Computed values

We ran r²SCAN+rVV10 on Mg4In2N in I41/amd and found that its formation energy per atom is -0.42 eV/atom.
We ran DFT-HSE06 on Li₇TaO₆ in R3 and found that its formation energy per atom is -2.27 eV/atom.
When Na₆Cu₉(PO₄)₈ in P1̄ is calculated with r²SCAN+U, the formation energy per atom is -2.00 eV/atom.
We ran r²SCAN+rVV10 on BaGa in R3̄m and found that its formation energy per atom is -0.48 eV/atom.